* fluorinated wurtzite ZnO(10-10) (F coverage 11.9 nm⁻²), surface Zn atom (bonded to 2 F and O, and to Cl of the adsorbate; 1.4 Å below the adsorbate-free surface's top heavy atom) beside intact adsorbed HfCl4, coverage 0.75 × 10¹⁴ cm⁻²: HSE06 ΔSCF on r2SCAN+rVV10 geometries (remark: its lab check passed, but had no case like this; the surface is metastable, as it has a lower form; at best metastable, as a reacted form is lower; a bond of the surface opens) Zn 2p3/2 CLS relative to the substrate component 1.27 eV